Neutral H in an interstitial position (H_i) in Ni2B (I4/mcm, tetragonal) (24-atom cell) was studied in PW91, where its N(E) within ~0.4 eV of E_F equals 0.570 states/eV per atom. LiSiNO(100) (Pca21, orthorhombic) (5.2 Å film) was studied in PBE, where its mean distance to the closest neighbouring atom equals 1.690 angstrom, its height difference between the highest and lowest nuclei in the film equals 3.978 angstrom and its minimum interatomic distance equals 1.577 angstrom. Within PET-OMat-S (machine-learned potential), Li4Zn4As3P (P-43m, cubic) is found to have a compression modulus of 65 GPa. Within MACE-MPA-0 (machine-learned potential), neutral antisite Cr on the Ta sublattice (Cr_Ta) in HfTaCr4N6 (P3m1, trigonal) (48-atom cell, from the pure elements) (remark: not the ground state) is found to have a formation energy E_f of 0.61 eV. A neutral Sb-site vacancy (V_Sb) in KSbS2 (C2/c, monoclinic) (32-atom cell, from the pure elements) was studied in PET-OMat-S (machine-learned potential), where its formation energy E_f equals 2.09 eV. Al substituting for Ge (Al_Ge) (site 5 of 5) in Ge5Si3 (P3m1, trigonal) (1 in 20) was studied in PBE, where its calculated gap between the highest occupied and lowest unoccupied levels equals 0.000 eV. Within LDA, WAl2(100) (Cmmm, orthorhombic) (5.5 Å film) is found to have a work function Φ of 4.60 eV. double perovskite Ba2YNbO6(110) (12.0 Å film) was studied in LAK, where its ionization potential equals 5.46 eV.